Computed values

| formula | symmetry | system | functional | remark | result |
|---|---|---|---|---|---|
| silicon | Fd-3m, cubic | Ag interstitial at the 30° Shockley partial dislocation, Burgers vector 1/6⟨112⟩, line along ⟨110⟩, glide plane (111), core structure: glide set, with its core atoms paired along the line, one defect per 15.4 Å of line | r²SCAN | - | distance between silver and its closest atom in the bulk, charge +1 2.5 Å; q_Löwdin(Ag), bulk, defect charge +1 0.88 e |
| an extra Ag atom in amorphous As2Se3 | - | charge 0, mean over cells' lowest sites | r²SCAN | this method missed its lab check; a learned potential made the glass; charge or spin leaves the guest in some cells; the guest binds to a flaw of the glass in some cells | shortest interatomic distance from Ag 2.58 Å |
| copper | Fm-3m, cubic | substitutional Ag on the Cu site at the 1/2⟨110⟩ edge dislocation, 1/2⟨110⟩(111) slip system, dislocation line along ⟨112⟩, one defect every 8.7 Å along the dislocation | GGA-PBEsol | - | Ag nearest-neighbour distance at the dislocation core 2.53 Å; Löwdin charge on Ag at the dislocation core 0.20 e; separation between the most favourable binding site and the centre of the dislocation core 4.3 Å; Voronoi excess volume of its most favourable core site before segregation 5.9 % |
| nickel | Fm-3m, cubic | substitutional Ag on the Ni site at the 1/2⟨110⟩ edge dislocation, 1/2⟨110⟩(111) slip system, dislocation line along ⟨112⟩, one defect every 8.7 Å along the dislocation | RPBE | - | Ag nearest-neighbour distance at the dislocation core 2.54 Å; Löwdin charge on Ag at the dislocation core 0.30 e; Hirshfeld magnetic moment of Ag at the dislocation core 0.02 Bohr magnetons; separation between the most favourable binding site and the centre of the dislocation core 3.0 Å; Voronoi excess volume of its most favourable core site before segregation 6.3 % |
| niobium | Im-3m, cubic | substitutional Ag on the Nb site at the 1/2⟨111⟩ edge dislocation, 1/2⟨111⟩(110) slip system, dislocation line along ⟨112⟩, one defect every 8.0 Å along the dislocation | GGA-PBEsol | - | nearest-neighbor distance of Ag in the bulk 2.87 Å; Löwdin atomic charge on Ag (bulk) 0.60 e |
| rhodium metal | Fm-3m, cubic | substitutional Ag on the Rh site at the 1/2⟨110⟩ edge dislocation, 1/2⟨110⟩(111) slip system, dislocation line along ⟨112⟩, one defect every 9.3 Å along the dislocation | GGA-PBEsol | - | Ag nearest-neighbour distance at the dislocation core 2.64 Å; Löwdin charge on Ag at the dislocation core 0.46 e; separation between the most favourable binding site and the centre of the dislocation core 4.4 Å; Voronoi excess volume of its most favourable core site before segregation 7.6 % |